First-principles data

O3SnZr2 (space group P-6m2) / DFT (PBEsol) / density of states within about 0.2 eV of the Fermi energy: 0.522 states/eV per atom
MoWZn12 (space group R-3m), -3% (0001) biaxial strain / MACE-MPA-0 (machine-learned potential) / volume: 15.6 Å^3/atom
FePb2TaO6 (space group Fm-3m), +1% biaxial strain in the (111) plane / DFT (PBEsol) / volume: 12.8 Å^3/atom
AuNa2P (space group Cmcm), uniaxially strained by +1% along [001], zero transverse strain / DFT (PBE) / average nearest-neighbor distance ⟨d_NN⟩: 2.670 Å / smallest first-neighbour distance of phosphorus: 2.409 Å / longest P–neighbour distance in the first coordination sphere: 2.409 Å
CHf4NSn2 (space group P-3m1) / WC / volume: 16.8 Å^3/atom
AuIrTi6 (space group Pm-3) / WC (remark: doubtful: it includes the strain energy of another functional's geometry) / formation energy from the elements: -0.49 eV per atom
Mo4S7Se (space group Cm), -0.8% (100) biaxial strain / DFT (LDA) / calculated smallest direct gap: 1.424 eV
hexagonal ILiO3, uniaxially strained by +3% along [0001], zero transverse strain / DFT (PBEsol) / static dielectric constant: 8.6 [expt.: unstrained ILiO3 (P63): static permittivity = 6.6 (for longitudinal-wave transducer element)]